{"formula": "Ca1 Cd2 F6", "sg": "Immm", "xc": "r²SCAN", "calculated band gap [eV]": 4.66}
{"formula": "LiLa2RuO6", "sg": "P42/n", "xc": "HSE", "calculated band gap [eV]": 2.53}
{"formula": "Br6 Cu1 In1 Rb2", "sg": "R3", "xc": "HSE", "calculated band gap [eV]": 2.07}
{"formula": "Co3 Y2", "sg": "Cmce", "case": "treated as non-magnetic", "xc": "r²SCAN", "calculated band gap [eV]": 0.00}
{"formula": "Ba1 Li4 S3", "sg": "I-42m", "xc": "r2SCANh", "calculated band gap [eV]": 3.14}
{"formula": "Ge(NH3)Br2", "sg": "P21/m", "xc": "HSE", "calculated band gap [eV]": 3.88}
{"formula": "V6SeS11", "sg": "Pm", "xc": "HSE", "calculated band gap [eV]": 0.70}
{"formula": "Na1 Pb2 Rb1 Se3", "sg": "P1", "xc": "HSE", "calculated band gap [eV]": 1.77}